formula  space group  case  theory  valence band maximum below the vacuum level [eV]
SrZn2As2(11-20) surface  P-3m1  8.5 Å film  optB88-vdW  3.96